M06-SX predicts that Be2CdZn2S5 (R3m) has a theoretical Eg of 3.4 eV. GAM gives RbSnAlF6 (#1) a ⟨ε∞⟩ of 2.386 and an isotropically averaged refractive index n(λ → ∞) of 1.545. GGA-PBEsol predicts that BaW2Se6 (C2/m) has a G_VRH of 14.75 GPa, a Young's modulus E in the Hill approximation of 39.38 GPa, a νH of 0.335, a polycrystalline longitudinal sound velocity of 3.009 km/s and a polycrystalline transverse sound velocity of 1.499 km/s. GGA-PBEsol predicts that ordered MoIn0.5Ga0.5O3 (#6) has a polycrystalline longitudinal sound velocity of 4.573 km/s, a polycrystalline transverse sound velocity of 2.267 km/s and an elastic Debye temperature θD of 322.7 K. PET-OMAD-S (machine-learned potential) predicts that Ta3In (#123) has a volume per atom of 18 Å^3/atom. GGA-PBEsol gives CdSiP2 (#122) (remark: without LO-TO splitting) an ω_max(Γ) of 476 1/cm. rev-vdW-DF2 gives ordered Ta0.5Nb0.5Mn (#123) (on the lattice of HfNbMn2) (remark: doubtful) an average Fermi velocity of 4.436 10⁵ m/s. r²SCAN+D3(BJ)-ATM gives HfVI6 (#12) a maximum atom-resolved spin moment of 2.635 μ_B. LAK predicts that Y6In2O (#225) has an electronic density of states near the Fermi level (within about 0.2 eV) of 0.953 states/eV per atom. HSE predicts that Ba2SrPbPt2O6 (#8) (-1.6% biaxial strain in the (010) plane) (remark: without LO-TO splitting) has an ω_max(Γ) of 585 1/cm. MACE-MPA-0 (machine-learned potential) predicts that CaNiAg (#74) has a lowest Γ-point phonon frequency excluding acoustic modes (imaginary reported as negative) of 67.58 1/cm. HSE gives TaMo5 (#65) (-1% biaxial strain in the (001) plane) a volume per atom of 16 Å^3/atom.